First-principles data

r2SCAN+D4 predicts that Zn2HgMg3S2Se4 (space group P1) has an E_mix (ref. Mg2ZnSSe2 and Hg2ZnSSe2, both Imm2) of 1.324 meV atom⁻¹.